{"formula": "unmodified copper (100)", "case": "ordered monolayer of the sulfonic acid C10H5F17O3S (R-SO3H → RSO3* + ½ H2, R = 1H,1H,2H,2H-perfluorodecyl), molecules packed at 2.25 per nm², 1 to a cell", "xc": "rev-vdW-DF2", "remark": "this kind of calculation missed its lab check; such tilts were far too large", "tilt of the tails from the surface normal [degrees]": 57}